crystal  case  theory  remark  exit angle of the transmitted H (from the normal) [degrees]  scattering angle of the transmitted H (from its incident direction) [degrees]
non-crystalline SiO2 with Si-CH3 groups at 4.1 per nm²  one impact of a neutral 25 eV H atom, incident along the normal, on a line that passes 0.98 Å from H 1.2 Å above the top and 1.54 Å from H 1.4 Å above the top, slab at 0 K  r2SCAN molecular dynamics  not checked against measurements; the slab is thin for this impact; one trajectory, not a mean; a learned potential made the glass  43  43